{"formula": "FeMnNi", "sg": "I4mm, #107", "case": "[001] axis strained uniaxially by +1.5%", "xc": "PBEsol", "remark": "not the ground state", "DOS near E_F (about ±0.2 eV) [states/eV per atom]": 1.424, "average Fermi velocity [10⁵ m/s]": 2.212, "spin polarisation near the Fermi level [%]": 46.63, "largest local magnetic moment (spin contribution) [μB]": 2.275}
{"formula": "Ba₂CuS₃", "sg": "P6̄, #174", "xc": "r2SCAN", "DOS near E_F (about ±0.2 eV) [states/eV per atom]": 1.024}
{"formula": "ordered Si₂.₅Sn₀.₅C₂", "sg": "R3m, #160", "case": "pressurized to 1.5 GPa", "xc": "rev-vdW-DF2", "DOS near E_F (about ±0.2 eV) [states/eV per atom]": 0.209}
{"formula": "ordered Ta₀.₅Nb₀.₅P", "sg": "P3m1, #156", "xc": "PBEsol", "remark": "doubtful", "DOS near E_F (about ±0.2 eV) [states/eV per atom]": 0.419}
{"formula": "Ni₂Pt", "sg": "P3̄m1, #164", "xc": "LDA", "DOS near E_F (about ±0.2 eV) [states/eV per atom]": 1.650, "average Fermi velocity [10⁵ m/s]": 2.790, "spin polarisation near the Fermi level [%]": -72.15, "largest local magnetic moment (spin contribution) [μB]": 0.726}
{"formula": "NbWS4", "sg": "Cm", "case": "+1% biaxial strain in the (100) plane", "xc": "PBE+D3(BJ)", "DOS near E_F (about ±0.2 eV) [states/eV per atom]": 0.439, "E(ε) − E(0) [meV/atom]": 2.631, "mean biaxial stress (tension positive) [GPa]": 2.602}
{"formula": "Co₉Mo", "sg": "P6̄m2, #187", "case": "(0001) plane strained biaxially by +1.6%", "xc": "revPBE", "DOS near E_F (about ±0.2 eV) [states/eV per atom]": 0.943, "spin polarisation near the Fermi level [%]": -48.08, "largest local magnetic moment (spin contribution) [μB]": 1.652}
{"formula": "CoTi", "sg": "Pm-3m", "xc": "PBE", "DOS near E_F (about ±0.2 eV) [states/eV per atom]": 0.788, "average Fermi velocity [10⁵ m/s]": 3.814, "spin polarisation near the Fermi level [%]": 57.38, "largest local magnetic moment (spin contribution) [μB]": 1.030}